- Si-O bond-breaking step in wet etching of SiO2 (modeled by the SiF3-OSiH3 cluster) by liquid water, A-type (associative) path, +1 explicit H2O, neat water: B3LYP-D4/C-PCM (remark: this method missed its lab check) free energy rise between the two structures that determine the ωB97M-V barrier (25 °C) 52.7 kJ mol⁻¹
- wet-etch step in which HF in water breaks the Zr-O bond of the ZrO2 cluster model Zr(OH)3-OZr(OH)3, etchant at 1 mol/L, no additional explicit waters, path with prior binding of the new group to the metal: B3LYP-D4/C-PCM (remark: this method missed its lab check; the metal has fewer neighbors than in many solids, so may react far more easily than its film; the metal may hold too few waters; ωB97M-V's barriers on metals are below measured ones; forms with a further bridge, which can be much lower, were left out) free energy rise between the two structures that determine the ωB97M-V barrier (25 °C) 64.1 kJ mol⁻¹
- silicon nitride wet-etch step in which two HF molecules cleave the Si-N bond of the model cluster Si(NH2)2(OH)-N(SiH3)2 in water, 3 additional explicit water molecules, 1 M preassociated etchant, associative pathway: B3LYP-D4/C-PCM (remark: this method missed its lab check; probably overstates the barrier, as another protonated group would leave first; ωB97M-V's Si-N barriers are far below those from measured etch rates) free energy rise between the two structures that determine the ωB97M-V barrier (25 °C) 70.3 kJ mol⁻¹
- splitting of the Hf–N bond of HfF3-NH2 (a molecular model of the oxidised surface of hafnium nitride) on reaction with HF in water, with 3 extra explicit water molecules and 1 M etchant, route where the new group first attaches to the metal: B3LYP-D4/C-PCM (remark: this method missed its lab check; the metal has fewer neighbors than in many solids, so may react far more easily than its film; the metal may hold too few waters; ωB97M-V's barriers on metals are below measured ones) free energy rise between the two structures that determine the ωB97M-V barrier (25 °C) 51.7 kJ mol⁻¹
- Si–O bond rupture on acid hydrolysis of Si(OH)3-OH with H3O⁺ in aqueous medium, 4 additional explicit water molecules, 1 M etchant, associative mechanism: B3LYP-D4/C-PCM (remark: this method missed its lab check; probably too high, as the hydronium must stay beside the bond) free energy rise between the two structures that determine the ωB97M-V barrier (25 °C) 76.2 kJ mol⁻¹
- reaction of the HF2⁻ anion with Zr(OH)3–OZr(OH)3 (model compound for ZrO2) that cleaves the Zr–O linkage in water, 1 extra explicit water, etchant concentration 1 mol dm⁻³, route on which the metal binds the new group first: B3LYP-D4/C-PCM (remark: this method missed its lab check; the metal has fewer neighbors than in many solids, so may react far more easily than its film; the metal may hold too few waters; with so few waters the barrier may be far off; ωB97M-V's barriers on metals are below measured ones; forms with a further bridge, which can be much lower, were left out) free energy rise between the two structures that determine the ωB97M-V barrier (25 °C) 67.3 kJ mol⁻¹
- reaction of the Ta2O5 model cluster TaO(OH)2-OTaO(OH)2 with two molecules of HF in water that breaks the Ta–O bond, 1 M pre-complexed etchant, +3 explicit H2O, new metal-ligand bond forms first: B3LYP-D4/C-PCM (remark: this method missed its lab check; rough, as its top isn't a saddle; the metal has fewer neighbors than in many solids, so may react far more easily than its film; the metal may hold too few waters; ωB97M-V's barriers on metals are below measured ones; forms with a further bridge, which can be much lower, were left out) free energy rise between the two structures that determine the ωB97M-V barrier (25 °C) 62.0 kJ mol⁻¹
- wet-etch step in which H3PO4 in water breaks the Si-O bond of the SiO2 cluster model Si(OSiH3)F2-OSiH3, no further explicit waters, etchant at 1 mol/L, associative path: B3LYP-D4/C-PCM (remark: this method missed its lab check) free energy rise between the two structures that determine the ωB97M-V barrier (25 °C) 66.1 kJ mol⁻¹
- Si(OH)3-NH2 + H3PO4 reaction in water (Si–N bond breaking, silicon nitride cluster model), no further explicit waters, etchant at 1 mol/L, associative path: B3LYP-D4/C-PCM (remark: this method missed its lab check; ωB97M-V's Si-N barriers are far below those from measured etch rates) free energy rise between the two structures that determine the ωB97M-V barrier (25 °C) 18.3 kJ mol⁻¹
- reaction of the HF2⁻ anion with SiF3–Ge(SiH3)3 (model compound for SiGe) that cleaves the Si–Ge linkage in water, 3 additional explicit water molecules, 1 M etchant, associative mechanism: B3LYP-D4/C-PCM (remark: this method missed its lab check; the vibrations don't confirm a saddle; ωB97M-V's barriers for Ge and SiGe are far above those from measured etch rates) free energy rise between the two structures that determine the ωB97M-V barrier (25 °C) 31.3 kJ mol⁻¹
- Si–O bond breaking in SiF3-OZr(OH)3 (a cluster representing zirconium silicate) via H3O⁺-assisted hydrolysis in water, 3 additional explicit water molecules, 1 M etchant, associative mechanism: B3LYP-D4/C-PCM (remark: this method missed its lab check; the metal has fewer neighbors than in many solids, so may react far more easily than its film; the metal may hold too few waters; forms with a further bridge, which can be much lower, were left out) free energy rise between the two structures that determine the ωB97M-V barrier (25 °C) 58.4 kJ mol⁻¹
- reaction of the OH⁻ anion with Si(OSiH3)(OH)2–OSiH3 (model compound for SiO2) that cleaves the Si–O linkage in water, no further explicit waters, etchant at 1 mol/L, associative path: B3LYP-D4/C-PCM (remark: this method missed its lab check; with so few waters the barrier may be far off) free energy rise between the two structures that determine the ωB97M-V barrier (25 °C) 70.8 kJ mol⁻¹
- the aqueous cleavage of the Sc-O bond of Sc(OH)2(H2O)-OSc(OH)2(H2O) (a cluster model of Sc2O3) by F⁻, 3 further explicit waters, etchant at 1 mol/L, a path on which the metal first binds the new group: B3LYP-D4/C-PCM (remark: this method missed its lab check; the metal has fewer neighbors than in many solids, so may react far more easily than its film; the metal may hold too few waters; ωB97M-V's barriers on metals are below measured ones; forms with a further bridge, which can be much lower, were left out) free energy rise between the two structures that determine the ωB97M-V barrier (25 °C) 35.6 kJ mol⁻¹
- aqueous-phase oxidation of SiH2(GeH3)-GeH3 (a cluster representing SiGe) at the Si-Ge bond by the HO2⁻ ion, microsolvated with 1 extra H2O, 1 mol·L⁻¹ etchant, oxidation in several steps: B3LYP-D4/C-PCM (remark: this method missed its lab check; with so few waters the barrier may be far off; ωB97M-V's barriers for Ge and SiGe are far above those from measured etch rates) free energy rise between the two structures that determine the ωB97M-V barrier (25 °C) 40.2 kJ mol⁻¹
- aqueous oxidation of an edge SiF2-Si linkage in an H-terminated 10-atom Si cluster that represents the (100) surface, by H2O2 in the presence of HF, extra explicit H2O: 3, etchant: 1 M and preassociated, oxidation: multistep: B3LYP-D4/C-PCM (remark: this method missed its lab check) free energy rise between the two structures that determine the ωB97M-V barrier (25 °C) 61.5 kJ mol⁻¹
- H3PO4-mediated Si–O bond scission in aqueous SiF3-OSn(OH)3 (a molecular model of tin silicate), 3 additional explicit water molecules, 1 M etchant, associative mechanism: B3LYP-D4/C-PCM (remark: this method missed its lab check; the metal has fewer neighbors than in many solids, so may react far more easily than its film; the metal may hold too few waters; forms with a further bridge, which can be much lower, were left out) free energy rise between the two structures that determine the ωB97M-V barrier (25 °C) 39.8 kJ mol⁻¹
- reaction of the OH⁻ anion with GeH2(SiH3)–SiH3 (model compound for SiGe) that cleaves the Ge–Si linkage in water, 4 more waters included explicitly, 1 mol dm⁻³ etchant, proceeds directly with no adduct: B3LYP-D4/C-PCM (remark: this method missed its lab check; ωB97M-V's barriers for Ge and SiGe are far above those from measured etch rates) free energy rise between the two structures that determine the ωB97M-V barrier (25 °C) 122.6 kJ mol⁻¹
- the aqueous cleavage of the Si-O bond of Si(CF3)(OH)2-OSiH3 (a cluster model of a low-k film or a silane's monolayer) by OH⁻, 3 further explicit waters, etchant at 1 mol/L, associative path: B3LYP-D4/C-PCM (remark: this method missed its lab check) free energy rise between the two structures that determine the ωB97M-V barrier (25 °C) 62.0 kJ mol⁻¹
- Ga-O bond cleavage by H3PO4 in aqueous solution in Ga(OH)2(H2O)-OZn(OH)(H2O)2 (a cluster model for In, Ga, Zn or Sn oxides such as IGZO or ITO), 3 more waters included explicitly, 1 mol dm⁻³ etchant, proceeds directly with no adduct: B3LYP-D4/C-PCM (remark: this method missed its lab check; another path, with a much lower barrier, may be taken instead; the metal has fewer neighbors than in many solids, so may react far more easily than its film; the metal may hold too few waters; ωB97M-V's barriers on metals are below measured ones; forms with a further bridge, which can be much lower, were left out) free energy rise between the two structures that determine the ωB97M-V barrier (25 °C) 45.5 kJ mol⁻¹
- peroxyacetic acid oxidation of the Si-Si bond in SiF3-Si(GeH3)3, a cluster model of SiGe, in water, 3 extra explicit H2O, [etchant] = 1 M, multistep oxidation pathway: B3LYP-D4/C-PCM (remark: this method missed its lab check) free energy rise between the two structures that determine the ωB97M-V barrier (25 °C) 33.4 kJ mol⁻¹
- HF2⁻-induced splitting of the Y–O bond in a water-solvated yttrium silicate cluster (Y(OH)2(H2O)-OSi(OH)3), with 3 extra explicit water molecules and 1 M etchant, route where the new group first attaches to the metal: B3LYP-D4/C-PCM (remark: this method missed its lab check; the metal has fewer neighbors than in many solids, so may react far more easily than its film; the metal may hold too few waters; ωB97M-V's barriers on metals are below measured ones; forms with a further bridge, which can be much lower, were left out) free energy rise between the two structures that determine the ωB97M-V barrier (25 °C) 34.7 kJ mol⁻¹
- B-O bond cleavage in the borosilicate glass cluster model BF2-OSi(OH)3 by HF together with HCl in aqueous solution, 3 additional explicit water molecules, 1 M preassociated etchant, associative pathway: B3LYP-D4/C-PCM (remark: this method missed its lab check; rough, as its top isn't a saddle) free energy rise between the two structures that determine the ωB97M-V barrier (25 °C) 77.8 kJ mol⁻¹
- reaction of the HF2⁻ anion with InF2(H2O)–NHIn(OH)2(H2O) (model compound for InN) that cleaves the In–N linkage in water, with 3 extra explicit water molecules and 1 M etchant, route where the new group first attaches to the metal: B3LYP-D4/C-PCM (remark: this method missed its lab check; the metal has fewer neighbors than in many solids, so may react far more easily than its film; the metal may hold too few waters; ωB97M-V's barriers on metals are below measured ones; forms with a further bridge, which can be much lower, were left out) free energy rise between the two structures that determine the ωB97M-V barrier (25 °C) 74.1 kJ mol⁻¹
- the aqueous oxidation of the Si-Si bond of SiH2(SiH3)-SiH3 (a cluster model of silicon) by HO2⁻, 6 further explicit waters, etchant at 1 mol/L, multistep oxidation: B3LYP-D4/C-PCM (remark: this method missed its lab check) free energy rise between the two structures that determine the ωB97M-V barrier (25 °C) 63.6 kJ mol⁻¹
- aqueous oxidation of an edge SiHF-Si linkage in an H-terminated 10-atom Si cluster that represents the (100) surface, by H2O2 in the presence of HF, extra explicit H2O: 3, etchant: 1 M and preassociated, oxidation: multistep: B3LYP-D4/C-PCM (remark: this method missed its lab check) free energy rise between the two structures that determine the ωB97M-V barrier (25 °C) 71.9 kJ mol⁻¹
- Ga-O bond breaking by aqueous H2O2 in the Ga(OH)2(H2O)-OSi(OH)3 cluster model of Ga silicate without splitting the etchant's O-O bond, with 3 extra explicit water molecules and 1 M etchant, route where the new group first attaches to the metal: B3LYP-D4/C-PCM (remark: this method missed its lab check; the metal has fewer neighbors than in many solids, so may react far more easily than its film; the metal may hold too few waters; ωB97M-V's barriers on metals are below measured ones; forms with a further bridge, which can be much lower, were left out) free energy rise between the two structures that determine the ωB97M-V barrier (25 °C) 56.2 kJ mol⁻¹
- the aqueous cleavage of the Si-N bond of SiF3-N(CH3)2 (a cluster model of SiCN) by H3PO4, 3 further explicit waters, etchant at 1 mol/L, associative path: B3LYP-D4/C-PCM (remark: this method missed its lab check; another path, with a much lower barrier, may be taken instead; rough, as its top isn't a saddle; ωB97M-V's Si-N barriers are far below those from measured etch rates) free energy rise between the two structures that determine the ωB97M-V barrier (25 °C) 72.0 kJ mol⁻¹
- reaction in water of the H2PO4⁻ anion with the silicon nitride model compound Si(OH)3-NHSi(OH)3 to break the Si–N bond, 3 additional explicit water molecules, 1 M etchant, associative mechanism: B3LYP-D4/C-PCM (remark: this method missed its lab check; ωB97M-V's Si-N barriers are far below those from measured etch rates) free energy rise between the two structures that determine the ωB97M-V barrier (25 °C) 64.2 kJ mol⁻¹
- the aqueous cleavage of the Si-Si bond of SiF-Si at a corner of a ten-atom cage cut from silicon and capped with H, as on a (111) face (a cluster model of silicon) by water (helped by H3PO4), 3 further explicit waters, etchant at 1 mol/L, associative path: B3LYP-D4/C-PCM (remark: this method missed its lab check) free energy rise between the two structures that determine the ωB97M-V barrier (25 °C) 124.9 kJ mol⁻¹
- the aqueous cleavage of the Si-O bond of Si(SiH3)3-OH (a cluster model of silicon) by OH⁻, 3 further explicit waters, etchant at 1 mol/L, associative path: B3LYP-D4/C-PCM (remark: this method missed its lab check) free energy rise between the two structures that determine the ωB97M-V barrier (25 °C) 70.3 kJ mol⁻¹
- aqueous cleavage of the Si-O bond of Si(CH3)(OH)2-OSiH3 (a cluster model of a low-k organosilicate) by water (helped by acetic acid), 3 additional explicit water molecules, 1 M etchant, associative mechanism: B3LYP-D4/C-PCM (remark: this method missed its lab check) free energy rise between the two structures that determine the ωB97M-V barrier (25 °C) 96.0 kJ mol⁻¹
- reaction of the HF2⁻ anion with MoO2(OH)–OMoO2OH (model compound for MoO3) that cleaves the Mo–O linkage in water, with 6 extra explicit water molecules and 1 M etchant, route where the new group first attaches to the metal: B3LYP-D4/C-PCM (remark: this method missed its lab check; the metal has fewer neighbors than in many solids, so may react far more easily than its film; the metal may hold too few waters; ωB97M-V's barriers on metals are below measured ones; forms with a further bridge, which can be much lower, were left out) free energy rise between the two structures that determine the ωB97M-V barrier (25 °C) 43.7 kJ mol⁻¹